Computed values

## Mn$_{2}$Ir$_{3}$Au$_{3}$ (P$\bar{4}$m2)
MACE-MPA-0 (machine-learned potential) results
lowest Γ-point phonon frequency excluding acoustic modes (imaginary reported as negative): 71.80 1/cm